Computed values

RPBE on rescaled rev-vdW-DF2 geometries predicts that O in-diffusion at Al/Rh-terminated RhAl(110) (from the most stable adsorbed state of O to its most stable absorbed state at depth ≤ 2.15 Å, at 1.3 atoms/nm²) (remark: not checked against measurements) has an overall barrier height excluding zero-point energy of 3.43 eV.
PBEsol on r2SCAN+rVV10 geometries gives a shorted capacitor of wurtzite Al0.67Sc0.33N (0001) on Ti-ended TiN(111) and under W(110) (8 cation planes thick, ordered alloy with zigzag chains of the rarer cation, rock-salt TiN and bcc W strained to fit the film, abrupt single-domain model) (remark: not checked against measurements; the bottom electrode is strained by up to 5.6%; such voltages were far off in lab checks, mostly with the wrong sign) a built-in potential difference at zero D field (electron SBH, top minus bottom) of 0.01 V.